First-principles data

| formula | space group | functional | shear modulus [GPa] | Young's modulus [GPa] |
|---|---|---|---|---|
| Cu2NiMn3O8 | C2/m | r2SCAN+U | 38 | 102 |
| CaY(BO$_{3}$)(CO$_{3}$) | P2/c, No. 13 | DFT (r2SCAN) | 35 | 93 |
| parawollastonite (CaSiO3) | P21/c | DFT (r2SCAN) | 51 | 131 |
| cubic perovskite cesium tin chloride | - | r2SCAN+rVV10 | 12 | 31 |
| Ni$_{4}$GeO$_{6}$ | P-3m1, No. 164 | r2SCAN+U | 98 | 251 |
| Lu$_{3}$As$_{5}$O$_{12}$ | R3, No. 146 | DFT (r2SCAN) | 44 | 109 |
| SrLaCuSe$_{3}$ | Pnma, No. 62 | r2SCAN+rVV10 | 32 | 81 |
| Mn2GeTe4 | Pnma | r2SCAN+rVV10 | 20 | 51 |
| ThFe$_{2}$SiC | Cmcm, No. 63 | DFT (r2SCAN) | 90 | 223 |
| Ni17Al12Si20 | I-43m | DFT (r2SCAN) | 81 | 208 |
| K12Hg2BiTe5 | R3m | r2SCAN+rVV10 | 8 | 20 |
| ZnAl$_{6}$As$_{4}$Se$_{4}$ | P-42$_{1}$m, No. 113 | r2SCAN+rVV10 | 35 | 88 |